CdC10N2H8I2 [Cmmm] was studied in r²SCAN+rVV10 (remark: elastically unstable), where its elastic stiffness C44 equals -1.0 GPa, its elastic stiffness C55 equals 0.7 GPa and its elastic stiffness C66 equals 3.4 GPa. Nb$_3$SeIBr$_3$Cl$_3$ [P3m1] was studied in r²SCAN+rVV10, where its elastic stiffness C11 equals 93.7 GPa, its elastic stiffness C12 equals 26.9 GPa, its elastic stiffness C13 equals 6.6 GPa, its elastic stiffness C33 equals 31.7 GPa, its elastic stiffness C44 equals 6.1 GPa and its elastic stiffness C14 equals 0.2 GPa. C4H14Br2N2 [P21/c] was studied in r²SCAN+rVV10, where its elastic stiffness C11 equals 19.0 GPa, its elastic stiffness C12 equals 10.8 GPa, its elastic stiffness C13 equals 11.6 GPa, its elastic stiffness C22 equals 25.8 GPa, its elastic stiffness C23 equals 16.5 GPa and its elastic stiffness C33 equals 28.6 GPa. Within r²SCAN, Ca2CuIrO6 [P-1] is found to have an elastic stiffness C44 of 49.2 GPa, an elastic stiffness C55 of 52.6 GPa, an elastic stiffness C66 of 78.5 GPa, an elastic stiffness C14 of -14.9 GPa, an elastic stiffness C15 of 18.3 GPa and an elastic stiffness C16 of -10.7 GPa. MnInSn$_2$S$_5$ [P2$_1$] was studied in r²SCAN+rVV10, where its elastic stiffness C11 equals 74.5 GPa, its elastic stiffness C12 equals 13.5 GPa, its elastic stiffness C13 equals 14.8 GPa, its elastic stiffness C22 equals 32.6 GPa, its elastic stiffness C23 equals 16.0 GPa and its elastic stiffness C33 equals 50.4 GPa. BaSrAl [I4mm] was studied in r²SCAN, where its elastic stiffness C11 equals 32.5 GPa, its elastic stiffness C12 equals 12.7 GPa, its elastic stiffness C13 equals 11.0 GPa, its elastic stiffness C33 equals 21.3 GPa, its elastic stiffness C44 equals 10.9 GPa and its elastic stiffness C66 equals 19.7 GPa. Within r²SCAN, Rb$_2$RhF$_6$ [P$\bar{3}$m1] (remark: elastically unstable) is found to have an elastic stiffness C11 of 36.3 GPa, an elastic stiffness C12 of 45.8 GPa, an elastic stiffness C13 of 17.7 GPa, an elastic stiffness C33 of 41.9 GPa, an elastic stiffness C44 of 13.9 GPa and an elastic stiffness C14 of -1.6 GPa. Within r²SCAN, LaAgIn [Imm2] is found to have an elastic stiffness C44 of 21.5 GPa, an elastic stiffness C55 of 37.7 GPa and an elastic stiffness C66 of 17.9 GPa.